DFT results

We ran r²SCAN+rVV10 on a P atom (in Cl2P; bonded to 2 Cl, and to O and Ir of the surface) of reacted PCl3 (split into Cl2P (on Ir and O) and Cl (on Ir)) on Ir(111), with a quarter layer of O in fcc hollows (2×2) (coverage 0.98 per nm²) (remark: other products may be lower) and found that its shortest P–Cl bond length is 2.01 angstrom, its largest bonded P–Cl distance is 2.18 angstrom, its P–O bond length to the surface is 1.53 angstrom, its P–Ir bond length to the surface is 2.23 angstrom and its vertical position with respect to the top non-H surface atom prior to adsorption is 0.9 angstrom.
When a P atom (bonded to 3 Cl, and to Si of the surface) of intact adsorbed PCl3 on clean (100) surface of silicon with p(2×2) ordering of buckled dimers (0.85 nm⁻² coverage) is calculated with r²SCAN+rVV10 (remark: at best metastable, as a reacted form is lower), the shortest P–Cl bond length is 2.01 angstrom, the largest bonded P–Cl distance is 2.03 angstrom, the P–Si bond length to the surface is 2.30 angstrom and the vertical position with respect to the top non-H surface atom prior to adsorption is 1.7 angstrom.